We ran GGA-PBE on tetragonal GaBP₂ (P4̄m2) (remark: doubtful: it includes the strain energy of another functional's geometry) and found that its energy of mixing ΔE_mix (reference states: BP and GaP, both in space group F4̄3m) is 233.3 meV atom⁻¹.